First-principles data

Compound	Case	Functional	Remark	Result
amorphous oxide with a metal composition of In:Ga:Zn = 3:2:1	O atom (bonded to 1 In, 2 Ga and 1 Zn at 1.85 to 2.25 Å), pristine, quenched model 4	HSE06 on r2SCAN geometries	such values missed their lab check; a learned potential made the glass	quadrupole coupling C_Q of ¹⁷O -2.60 MHz
amorphous oxide with a metal composition of In:Ga:Zn = 2:3:1	O atom (bonded to 1 In, 1 Ga and 1 Zn; 2.73 Å from the defect) at an O vacancy (charge +2; the missing O was bonded to 2 In and 1 Ga; nearest metals In at 1.7 Å, Ga at 2.1 Å, In at 2.5 Å, Ga at 2.8 Å and Zn at 3.0 Å)	DFT-r2SCAN	such values missed their lab check; a learned potential made the glass; includes a lasting rearrangement of the glass	quadrupole coupling C_Q of ¹⁷O 6.00 MHz; field-gradient asymmetry η 0.60
amorphous oxide with a metal composition of In:Ga:Zn = 2:1:2	O atom (bonded to 1 In and 2 Ga; 2.69 Å from the defect) at interstitial H (charge +1; as a hydroxyl; nearest metals Zn at 2.4 Å, Zn at 2.4 Å, In at 2.5 Å, In at 2.6 Å and Ga at 2.7 Å)	DFT-r2SCAN	such values missed their lab check; a learned potential made the glass	quadrupole coupling C_Q of ¹⁷O 4.77 MHz; field-gradient asymmetry η 0.46
amorphous In-Ga oxide (In:Ga = 1:2)	O atom (bonded to 1 In and 2 Ga at 1.79 to 2.08 Å), defect-free, quenched sample 7	HSE06 on r2SCAN geometries	such values missed their lab check; a learned potential made the glass	quadrupole coupling C_Q of ¹⁷O 5.66 MHz
a-Ga-Zn-O (cation ratio Ga:Zn = 1:1)	O atom (bonded to 1 Ga and 2 Zn; 3.59 Å from the defect) at an O vacancy with one H 2.8 Å away (charge -1; as H on metal; the missing O was bonded to 2 Ga and 1 Zn; the metals nearest to the vacant site are Ga at 1.5 Å, Zn at 1.9 Å, Ga at 2.1 Å, Zn at 3.3 Å and Ga at 3.4 Å)	LAK on r2SCAN geometries	such values missed their lab check; a learned potential made the glass; metals trap two of the electrons	quadrupole coupling C_Q of ¹⁷O 4.97 MHz
amorphous oxide with a metal composition of In:Ga:Zn = 4:1:1	O atom (neighbours Ga at 1.89 Å (which has 4 O), Ga at 1.89 Å (4 O), In at 2.27 Å (5 O), In at 2.28 Å (6 O); 2.49 Å from the defect) at an O vacancy (charge +2; the missing O was bonded to 3 In and 1 Ga; nearest metals Ga at 2.3 Å, In at 2.6 Å, In at 2.6 Å, In at 2.6 Å and Zn at 2.7 Å)	DFT-r2SCAN	such values missed their lab check; a learned potential made the glass	quadrupole coupling C_Q of ¹⁷O 2.06 MHz; field-gradient asymmetry η 0.79
amorphous oxide with a metal composition of In:Ga:Zn = 1:1:2	O atom (bonded to 1 In, 1 Ga and 2 Zn; 2.76 Å from the defect) at an O vacancy with one H 2.4 Å away (charge -1; as H on metal; the missing O was bonded to 1 In, 1 Ga and 2 Zn; the metals nearest to the vacant site are Zn at 1.5 Å, Zn at 1.6 Å, In at 2.0 Å, Ga at 3.0 Å and Ga at 3.6 Å)	LAK on r2SCAN geometries	such values missed their lab check; a learned potential made the glass; it may ionize in a larger cell; metals trap two of the electrons, and in HSE06 such forms are almost never as stable as charge +1; includes a lasting rearrangement of the glass	quadrupole coupling C_Q of ¹⁷O 3.04 MHz
amorphous In-Ga-Zn oxide (In:Ga:Zn = 1:2:1)	O atom (bonded to 1 In, 1 Ga and 1 Zn at 1.84 to 2.13 Å), defect-free, quenched sample 5	DFT-r2SCAN	such values missed their lab check; a learned potential made the glass	quadrupole coupling C_Q of ¹⁷O 4.69 MHz; field-gradient asymmetry η 0.49
a-In-Zn-O (cation ratio In:Zn = 1:3)	O atom (bonded to 2 In and 2 Zn; 3.00 Å from the defect) at an O vacancy holding one H (charge -1; as H on metal; the missing O was bonded to 1 In and 3 Zn; nearest metals Zn at 1.3 Å, In at 2.0 Å, Zn at 2.1 Å, Zn at 2.3 Å and Zn at 3.1 Å)	DFT-r2SCAN	such values missed their lab check; a learned potential made the glass; it may ionize in a larger cell; metals trap two of the electrons, and in HSE06 such forms are almost never as stable as charge +1	quadrupole coupling C_Q of ¹⁷O 4.00 MHz; field-gradient asymmetry η 0.19
a-Ga-Zn-O (cation ratio Ga:Zn = 2:1)	O atom (bonded to 2 Ga and 1 Zn; 3.35 Å from the defect) at an O vacancy (charge +2; the missing O was bonded to 2 Ga and 1 Zn; nearest metals Zn at 1.9 Å, Ga at 2.5 Å, Ga at 2.8 Å, Ga at 2.8 Å and Ga at 3.2 Å)	LAK on r2SCAN geometries	such values missed their lab check; a learned potential made the glass	quadrupole coupling C_Q of ¹⁷O 4.64 MHz
amorphous In-Ga oxide (In:Ga = 1:1)	O atom (neighbours Ga at 1.89 Å (which has 4 O), Ga at 1.93 Å (4 O), Ga at 1.94 Å (4 O); 2.34 Å from the defect) at an O vacancy (charge 0; the missing O was bonded to 2 In and 2 Ga; nearest metals In at 2.0 Å, Ga at 2.0 Å, Ga at 2.4 Å, In at 2.9 Å and In at 3.4 Å)	LAK on r2SCAN geometries	such values missed their lab check; a learned potential made the glass	quadrupole coupling C_Q of ¹⁷O 6.22 MHz; field-gradient asymmetry η 0.31
amorphous In-Ga-Zn oxide (In:Ga:Zn = 2:1:3)	O atom (bonded to 4 In at 2.14 to 2.30 Å), defect-free, quenched sample 4	DFT-r2SCAN	such values missed their lab check; a learned potential made the glass	quadrupole coupling C_Q of ¹⁷O 2.28 MHz; field-gradient asymmetry η 0.77